Computed values

A Ru atom (bonded to 6 C, and to 2 Al and 2 Ru of the surface) of intact adsorbed (2,4-dimethylpentadienyl)(ethylcyclopentadienyl)ruthenium on bare (110) face of RuAl (at a coverage of 1.00/nm²) was studied in PBEsol ΔSCF on r2SCAN+rVV10 geometries (remark: its lab check passed, but had no case like this; partly dissociated, with a bond stretched by over 18%; less sure for a transition metal in a compound), where its EB(Ru 3d5/2) − EB(substrate Ru 3d5/2) equals 0.85 eV.